DFT results

Cs2HgZn2GeTe6 (C2/c)
functional: r2SCAN
heat of formation: -0.63 eV/atom

NiGeO3 (Pbca)
functional: r2SCAN+U
heat of formation: -1.65 eV/atom

orthorhombic Cd3Cs2Te4 (Ibam, #72)
functional: r2SCAN
heat of formation: -0.89 eV/atom

RbTlGa2Te3 (P2/m)
functional: r2SCAN+rVV10
heat of formation: -0.60 eV/atom

orthorhombic lithium gallate (Pmc21, #26)
functional: HSE06
heat of formation: -2.11 eV/atom

tetragonal PdSc4 (I4/mmm, #139)
functional: r2SCAN+rVV10
heat of formation: -0.32 eV/atom

rhombohedral LiMgNbO6Ti (R3, #146)
functional: r2SCANh
heat of formation: -3.02 eV/atom

trigonal Mn2O3Sr (P-3m1, #164)
functional: r2SCAN+U
heat of formation: -2.24 eV/atom

tetragonal AuInTe4Zn2 (I-4, #82)
functional: r2SCAN+rVV10
heat of formation: -0.38 eV/atom

monoclinic AgAsGa2P4Si2 (P21, #4)
functional: r2SCAN
heat of formation: -0.28 eV/atom

Si7Se12S2 (I-4)
functional: r2SCAN
heat of formation: -0.53 eV/atom

Hf6WO6N6 (R-3)
functional: r2SCAN
heat of formation: -2.53 eV/atom

cubic O6Rb2SbTa (Fm-3m, #225)
functional: r2SCAN
heat of formation: -2.24 eV/atom

orthorhombic Mo2N4Zr (Pnnm, #58)
functional: r2SCAN
heat of formation: -1.07 eV/atom

monoclinic GeSbTe3 (C2/m, #12)
functional: HSE06+D3
heat of formation: -0.08 eV/atom

tetragonal Cu2GeMg (I41/amd, #141)
functional: r2SCAN
heat of formation: -0.14 eV/atom